PBEsol+D3 predicts that Ca3Ag3SbPAs [P-6] has a theoretical band gap of 0.0 eV.
HSEsol gives ScPb2BiO6 [Fm-3m] (lattice fixed to that of ScPb2TaO6) (remark: doubtful: the step to a band edge, which was taken from another method's bands, may not hold here) a theoretical band gap of 3.9 eV.